Simulation summary

Q: What does r2SCAN+rVV10 on r2SCAN geometries give for the recoil ejection of Cl from the surface of Cl-terminated Si(100)-(2×1) (one Cl per dimer atom) (outermost Cl atom with 1 Cl-Si bond to the surface, recoil along the outward surface normal, 1.18 nm² cell, 0 K) (remark: the same calculation in r2SCAN missed its lab check on differences between elements' cohesive energies)?
A: The rigid dissociation energy for loss of neutral Cl (no atoms relaxed) is 4.19 eV.